PBE+D3(BJ) run on trigonal MoWSSe3 (space group No. 156), selenium-site bromine (BrSe) (site 3 of 3), 1 of 12 replaced finished: ΔE_sub = 0.98 eV
PBE run on tetragonal FeCoGaAl (space group No. 99), gallium-site cadmium (CdGa), 1 of 8 replaced finished: ΔE_sub = 1.96 eV
PBE+U run on cubic Ag4SO (space group No. 215) finished: harmonic mean of the directional hole effective masses = 0.534 m_0
HSEsol run on Ge, (1 1 1) facet, 6.7-Å-thick slab passivated with hydrogen finished: computed E_g (direct) = 1.210 eV
MACE-MPA-0 (machine-learned potential) run on monoclinic Ge2BiSbTe4Se (space group No. 8) (remark: doubtful: the cell and its end members may not have kept one structure) finished: enthalpy of mixing ΔH_mix from the Cm end members Ge2BiSbTe5 and Ge2BiSbSe5 = 0.977 meV per atom
r²SCAN+SOC run on cubic La4Mg3Zn (space group No. 229), neutral lanthanum vacancy (VLa), 32-atom supercell finished: density of states N(E) averaged over approximately E_F ± 0.4 eV = 0.989 states/eV per atom
PBE run on trigonal Zr2S3Se (space group No. 156), sulfur-site chlorine (ClS) (site 1 of 3), 1 of 12 replaced finished: computed E_gap (HOMO-LUMO) = 0.000 eV
PBEsol run on rock-salt HfN (space group No. 225), neutral hafnium vacancy (VHf), 32-atom cell, N-rich growth conditions (remark: doubtful) finished: E_form = -1.28 eV
PET-OMat-S+D3(BJ) (machine-learned potential) run on monoclinic InSe (space group No. 12) finished: V/N = 25.3 Å3/atom
LDA run on hexagonal ZrMoS4 (space group No. 187), sulfur-site arsenic (AsS) (next to 3 Zr), 1 of 16 replaced (remark: doubtful: it includes the strain energy of another functional's geometry) finished: ΔE_sub = 2.55 eV
revPBE run on orthorhombic HfVO4 (space group No. 65), (0 1 0) facet, thickness t = 10.0 Å finished: workfunction = 4.85 eV
vdW-DF2 run on monoclinic LiPS3 (space group No. 12), (1 1 0) facet, thickness t = 5.6 Å finished: computed electronic band gap = 2.10 eV
vdW-DF-cx run on tetragonal Co2PdNi2 (space group No. 107), (1 1 0) facet, thickness t = 5.3 Å finished: computed electronic band gap = 0.00 eV
rVV10 run on orthorhombic InGa2N3 (space group No. 42) finished: V/N = 14.9 Å3/atom
GLLB-SC run on rhombohedral Ga2CS (space group No. 160) finished: CBM effective mass = 0.15 m_0
PBEsol run on HfZr2TiSi4 (space group Pm), neutral Ti vacancy, 32-atom cell, from the pure elements finished: E_form = 3.55 eV
PBE run on Hf4ZnSi (space group I422), (100) surface, 13.2 Å film finished: density of states N(E) averaged over approximately E_F ± 0.2 eV = 0.903 states/eV per atom
PBEsol run on rhombohedral GaLuO3 (space group No. 161) (remark: doubtful) finished: average distance from Lu to its 6 nearest neighbors = 2.210 Å
r2SCAN run on orthorhombic GaAlAs2 (space group No. 31) finished: V/N = 22.8 Å3/atom
PBEsol run on hexagonal TiWBSe (space group No. 187), neutral titanium vacancy (VTi), 32-atom supercell finished: density of states N(E) averaged over approximately E_F ± 0.4 eV = 0.364 states/eV per atom
PW91 run on Si7C (space group Amm2) finished: density of states N(E) averaged over approximately E_F ± 0.4 eV = 0.110 states/eV per atom
PBE run on orthorhombic Pt2NiAgAl4 (space group No. 38) finished: unit-cell parameter a = 3.021 Å, lattice parameter b = 6.209 Å, unit-cell edge length c = 12.39 Å, mass density = 9.498 g/cm^3, nearest-neighbor distance averaged over all atoms = 2.599 Å, average distance from Ag to its 14 nearest neighbors = 2.892 Å
PBE+D3(BJ) run on TiSSe (space group P3m1), sheet, 1 layer finished: energy of cleavage = 0.54 J m⁻²
PW91 run on ZrCu2Cd (space group Fm-3m), (110) surface, 6.8 Å film (remark: doubtful: it includes the strain energy of another functional's geometry) finished: surface energy σ = 1.63 J m⁻²
PBEsol run on rhombohedral KLaO2 (space group No. 166), neutral interstitial lanthanum (La_i), 28-atom supercell finished: net μ_spin per cell = 1 μB, largest on-site spin moment = 0.197 μB
PET-OMat-S+D3(BJ) (machine-learned potential) run on cubic Ge3N4 (space group No. 220), neutral interstitial germanium (Ge_i), 28-atom cell, Ge-rich growth conditions finished: E_form = 7.26 eV
PBE run on rhombohedral In2PSb (space group No. 166), (11-20) facet, thickness t = 4.0 Å finished: workfunction = 4.66 eV
PBEsol run on InAlPSb (space group Pmm2), neutral Sb vacancy, 32-atom cell finished: average nearest-neighbor outward relaxation at the defect site = -0.461 Å, largest displacement of a host atom = 0.694 Å
PBEsol run on tetragonal RuCuAl2 (space group No. 123), (1 1 0) facet, thickness t = 8.6 Å finished: computed electronic band gap = 0.00 eV
PBE run on MnP-type PtGe (space group No. 62), (0 0 1) facet, thickness t = 12.2 Å finished: workfunction = 4.63 eV
PBE run on orthorhombic Li2PdP2O7 (space group No. 74), oxygen-site nitrogen (NO) (site 2 of 3), 1 of 14 replaced finished: unit-cell parameter a = 6.112 Å, lattice parameter b = 13.36 Å, unit-cell edge length c = 7.466 Å, average distance from the dopant site to its 2 nearest neighbors = 1.603 Å, relative change in volume per atom = -2.695 %
PBEsol run on orthorhombic Hf4ZrN5 (space group No. 71), (0 1 0) facet, thickness t = 6.8 Å (remark: doubtful) finished: density of states N(E) averaged over approximately E_F ± 0.2 eV = 0.383 states/eV per atom